Calculated properties

When the silver copper nickel sulfide AgCu2NiS4 (I-42m) is calculated with r²SCAN, the ρ is 4.82 g cm⁻³, the formation energy with respect to competing phases is 81 meV/atom, the E_coh is 3.63 eV/atom and the density of states at the Fermi energy is 0.56 per eV per atom.
When the sodium copper zirconium sulfide NaCuZr2S5 (C2/m) is calculated with r2SCAN+rVV10, the ρ is 3.82 g cm⁻³, the formation energy with respect to competing phases is 20 meV/atom and the E_coh is 5.15 eV/atom.
Measurements on PdSe2 (distorted pyrite-type orthorhombic, Pbca) find a density of 6.77 g/cm³. When the palladium selenide PdSe2 (C2/m) is calculated with r2SCAN+rVV10, the ρ is 6.43 g cm⁻³, the formation energy with respect to competing phases is 79 meV/atom, the E_coh is 3.53 eV/atom and the density of states at the Fermi energy is 0.36 per eV per atom.
As measured, MnO2 (phase not stated) has a density of 5.03 g/cm³ (298 K). We ran r2SCAN+U on the manganese oxide MnO2 (P2/m) and found that its ρ is 4.72 g cm⁻³ and its formation energy with respect to competing phases is 30 meV/atom.
When Na2GeO2Te (P21) is calculated with r²SCAN, the ρ is 3.55 g cm⁻³, the formation energy with respect to competing phases is 56 meV/atom and the E_coh is 3.80 eV/atom.
When the Ni-Cu-Al compound Ni4CuAl3 (Im-3m) is calculated with PBE, the ρ is 6.62 g cm⁻³, the formation energy with respect to competing phases is 23 meV/atom, the E_coh is 4.61 eV/atom and the density of states at the Fermi energy is 0.56 per eV per atom.
We ran r²SCAN on BaRh3Pb2 (P6mm) and found that its ρ is 10.68 g cm⁻³, its formation energy with respect to competing phases is 38 meV/atom, its E_coh is 4.31 eV/atom and its density of states at the Fermi energy is 0.44 per eV per atom.
When the hafnium ruthenium silicide HfRuSi (Ima2) is calculated with PBE, the ρ is 10.83 g cm⁻³, the formation energy with respect to competing phases is -122 meV/atom, the E_coh is 6.84 eV/atom and the density of states at the Fermi energy is 0.38 per eV per atom.
When NaRu3IrO8 (Cm) is calculated with r²SCAN, the ρ is 7.41 g cm⁻³, the E_coh is 4.99 eV/atom and the density of states at the Fermi energy is 0.229 per eV per atom.
As measured, KCN (cubic, Fm-3m) has a density of 1.553 g/cm³ (single crystal, 298 K). When KCN (Imm2) is calculated with PBE, the ρ is 1.52 g cm⁻³, the formation energy with respect to competing phases is 115 meV/atom and the E_coh is 4.94 eV/atom.
We ran r²SCAN on defect pyrochlore AgSbO3 and found that its ρ is 6.78 g cm⁻³ and its E_coh is 3.94 eV/atom.
We ran r²SCAN on CsRbMgBr2Cl2 (Pnma) and found that its ρ is 3.20 g cm⁻³, its formation energy with respect to competing phases is 28 meV/atom and its E_coh is 3.28 eV/atom.